We ran rev-vdW-DF2 on MoWSe3Te (Pmn2_1) and found that its hole mass (harmonic mean over directions) is 1.102 m_e.
When SrBa3F4I4 (I4mm) is calculated with PBEsol (remark: doubtful), the hole mass (harmonic mean over directions) is 1.022 m_e.
We ran rev-vdW-DF2 on a 2D sheet of orthorhombic GeSe (3 layers) (remark: doubtful) and found that its hole mass (harmonic mean over directions) is 0.235 m_e.
When a 2D sheet of CuI (P3m1) (1 layer) is calculated with LDA, the hole mass (harmonic mean over directions) is 0.434 m_e.
We ran LDA on InGaAl2O6 (R3) (remark: doubtful) and found that its hole mass (harmonic mean over directions) is 1.599 m_e.
When a 2D sheet of GeP (C2/m) (1 layer) is calculated with PBE+D3, the hole mass (harmonic mean over directions) is 0.557 m_e.
We ran PBE on a 2D sheet of BiSbS3 and found that its hole mass (harmonic mean over directions) is 1.371 m_e.
When MoWSe4 (Pmma) is calculated with LDA, the hole mass (harmonic mean over directions) is 0.943 m_e.
We ran rev-vdW-DF2 on a 2D sheet of Sb2S3 (R-3m) (1 layer) and found that its hole mass (harmonic mean over directions) is 0.771 m_e.
When a 2D sheet of In2TeSe (Cm) (1 layer) is calculated with LDA, the hole mass (harmonic mean over directions) is 3.829 m_e.
We ran rev-vdW-DF2 on a 2D sheet of BiBr3 (C2/m) (2 layers) (remark: doubtful) and found that its hole mass (harmonic mean over directions) is 4.122 m_e.
When Zn2Sc3GaO8 (R-3m) is calculated with PBE, the hole mass (harmonic mean over directions) is 1.464 m_e, the shear modulus (Hill average) is 71.30 GPa, the Young's modulus (Hill average) is 184.8 GPa, the highest zone-centre vibration of the computed cell is 618.5 cm⁻¹, the energy of mixing from ZnGa2O4 and ZnSc2O4 in the Fd-3m structure is 22.83 meV/atom and the Poisson's ratio (Hill average) is 0.296.
We ran PBEsol on Lu2Si4TaNbO16 (P-4m2) and found that its hole mass (harmonic mean over directions) is 2.422 m_e, its shear modulus (Hill average) is 105.1 GPa, its Young's modulus (Hill average) is 272.5 GPa, its highest zone-centre vibration of the computed cell is 1079 cm⁻¹, its energy of mixing from LuSi2NbO8 and LuSi2TaO8 in the I-4m2 structure is -0.002 meV/atom and its Poisson's ratio (Hill average) is 0.297.
When TiZrPb2O6 (Pmm2) is calculated with PBE (remark: doubtful), the hole mass (harmonic mean over directions) is 0.572 m_e.
When FeOCl-type ZrNBr is calculated with GLLB-SC (remark: doubtful), the hole mass (harmonic mean over directions) is 0.804 m_e.
We ran PBE+D3 on Bi2ZnS4 (I-42d) and found that its hole mass (harmonic mean over directions) is 1.905 m_e.
We ran PBEsol on Ga2HgSe4 (C2) and found that its hole mass (harmonic mean over directions) is 0.211 m_e.
We ran PBEsol on Al3InAsSb3 (R3m) and found that its hole mass (harmonic mean over directions) is 0.154 m_e, its shear modulus (Hill average) is 28.25 GPa, its Young's modulus (Hill average) is 72.24 GPa, its highest zone-centre vibration of the computed cell is 329.5 cm⁻¹, its energy of mixing from In4AsSb3 and Al4AsSb3 in the P-43m structure is 6.452 meV/atom and its Poisson's ratio (Hill average) is 0.279.
When MoWTe4 (Cm) is calculated with PBE+D3(BJ), the hole mass (harmonic mean over directions) is 1.443 m_e.
When SnSi2C3 (Cmc21) is calculated with r2SCAN, the hole mass (harmonic mean over directions) is 0.595 m_e, the shear modulus (Hill average) is 155.7 GPa, the Young's modulus (Hill average) is 369.3 GPa, the highest zone-centre vibration of the computed cell is 830.6 cm⁻¹ and the energy of mixing from SiC and SnC in the P63mc structure is 23.34 meV/atom.
We ran PBE+D3(BJ) on AlInSSe (Pm) and found that its hole mass (harmonic mean over directions) is 0.360 m_e.
We ran PBEsol on ilmenite-type TiCdO3 (remark: doubtful) and found that its hole mass (harmonic mean over directions) is 1.425 m_e.
We ran PBE+D3(BJ) on GaInSe2 (Pmn2_1) and found that its hole mass (harmonic mean over directions) is 0.150 m_e.
When a 2D sheet of rhombohedral MoS2 (3 layers) is calculated with LDA (VWN), the hole mass (harmonic mean over directions) is 0.748 m_e.